First-principles data

PBEsol ΔSCF on r²SCAN+rVV10 geometries run on bare Pnma-NiSi(010) (shortest cell edge along b), surface Ni atom (bonded to 4 Si, and to Zr of the adsorbate; level with the adsorbate-free surface's top heavy atom) beside intact adsorbed ZrCp(NMe2)3, areal coverage of 0.44 per square nanometer (remark: its lab check passed, but had no case like this; the thin slab distorts; the surface is metastable, as it has a lower form; partly dissociated, with a bond stretched by over 18%) finished: XPS chemical shift of Ni 2p3/2 from the substrate component = -0.73 eV